Computed values

DFT-r2SCAN gives a peroxide-type STH defect (q = +2) in a-InGaZnO4 (3 K/ps quench) (on atoms within a few Å of an O site at the top of the valence band, originally bonded to Zn at 1.89 Å, Zn at 1.94 Å, Zn at 1.99 Å, Zn at 2.10 Å) (remark: a learned potential made the glass; not checked against measurements, and a related check on crystals missed; a single hole may be bound too weakly; one site in one model; a lower form of another sort isn't counted) a trap depth E_c − E_t (2+/+) of 0.70 eV and a trap level E_t − E_v (2+/+) of 0.64 eV.